DFT results

We ran PET-OMAD-S (machine-learned potential) on Ga4AlP4As (I-4m2, no. 119) and found that its bulk elastic modulus is 76 GPa.